Computed values

Crystal  System  Theory  Remark  Result
aqueous [SnCl5(H2O)]⁻ ion  six-coordinate octahedral, total spin 0  ωB97M-V/SMD//B3LYP-D4 with no outer waters  -  lowest Sn–Cl bond order (Wiberg) 0.62; maximum Sn–Cl bond order (Wiberg) 0.65; WBI for the Sn–O_water bond 0.25
(-111)-oriented monoclinic HfO2 after surface hydroxylation (2.3 × 10¹⁴ terminal and 2.3 × 10¹⁴ bridging OH groups/cm²)  surface Hf atom (bonded to 6 O, and to N of the adsorbate; 1.6 Å below the adsorbate-free surface's top heavy atom) beside intact adsorbed imidazole, coverage 0.76 × 10¹⁴ cm⁻²  HSE06 ΔSCF on r2SCAN+rVV10 geometries  its lab check passed, but had no case like this; less sure for a transition metal in a compound  Hf 4f7/2 BE shift from the substrate signal 0.19 eV
Ir(CH2CHCH2)3 on Ir(111)  -  RPBE//rev-vdW-DF2  the same calculation in rev-vdW-DF2 missed its lab check  adsorbate binding energy (negative = attractive) 0.17 eV; formation energy with Ir(s), CH4(g) and H2(g) as reference states 11.92 eV
reaction Co(cyclo[CCHCHCHCH])* → Co* + cyclo[CCHCHCHCH]* on Co/Si-terminated CoSi(100)  -  optB88-vdW//rev-vdW-DF2  the same calculation in rev-vdW-DF2 missed its lab check; no saddle was found on the path  top of the proposed energy profile, referenced to the adsorbed reactant 1.92 eV
bare Co(0001)  surface Co atom (bonded to H and 9 Co; level with the adsorbate-free surface's top heavy atom; one of 4 alike) beside reacted CoCp2 (split into C10H8Co (on Co) and 2 × H (on Co)), coverage 1.19 per nm²  PBEsol ΔSCF on r2SCAN+rVV10 geometries  its lab check passed, but had no case like this; other products may be lower; about the mean of a spin-split line  Co 2p3/2 BE shift from the substrate signal -0.15 eV
AP-stacked bilayer PtSe2 along the sliding path from AbC AcB to AbC BaC  anion positions in capital letters, lowest atomic plane first  rev-vdW-DF2  not checked against measurements  lattice constant (fixed at the monolayer value) 3.713 Å; change in the electrostatic potential step (top vacuum minus bottom vacuum) -170.0 mV; switchable out-of-plane polarization P_2D (half the absolute change in dipole per area) 0.753 pC/m; 2D elastic stiffness constant C11 of the monolayer 71.7 N/m; 2D elastic stiffness constant C12 of the monolayer 19.9 N/m
hydrogen-passivated silicon (110) surface outside the reaction site  reaction SiCl4(g) → SiCl3* + Cl* (dissociative adsorption) at two bonded surface atoms (bare Si and bare Si), 1.25 nm² supercell  transition-state theory on r2SCAN+rVV10  this method missed its lab check on barriers  log10[k(800 °C)/s⁻¹], starting from the adsorbed state 10.0; log10[k(1000 °C)/s⁻¹], starting from the adsorbed state 10.3
amorphous InGaZnO4 (a-InGaZnO4)  Zn atom (bonded to 4 O; 3.83 Å from the defect) at an O vacancy (charge +2; the missing O was bonded to 1 In, 1 Ga and 2 Zn; nearest metals Zn at 1.9 Å, Ga at 2.1 Å, Zn at 2.5 Å, In at 3.0 Å and Ga at 3.1 Å)  LAK on r2SCAN geometries  such values missed their lab check; a learned potential made the glass  ⁶⁷Zn NMR quadrupolar coupling parameter C_Q 21.7 MHz